Simulation summary

Within PBEsol+D3, ordered Mg0.5Hg0.5SnP2 [I-4] is found to have a polycrystalline shear modulus in the Voigt-Reuss-Hill approximation of 28.93 GPa, a VRH Young's modulus of 76.54 GPa, a C11 of 95.90 GPa, a C12 of 61.28 GPa and a C13 of 59.59 GPa.

Within PBEsol, Ti5CuNi2 [P4/mmm] is found to have a ΔEf of -0.16 eV/atom.

Within r2SCAN, Hf2NbB6 [P6/mmm] is found to have a ΔEf of -0.97 eV/atom.

Within r²SCAN0, Li2NbVS4 [P-6m2] is found to have a computed bandgap energy of 1.32 eV.